DFT results

[r2SCAN0] calcite-type gallium orthoborate: formation enthalpy = -2.41 eV atom⁻¹